DFT results

Within PET-MAD-S 1.6 (machine-learned potential), the point defect S$_{\mathrm{P}}$ in ZGP (P$\bar{4}$m2, No. 115) (1 in 16) is found to have a substitutional energy of -0.11 eV.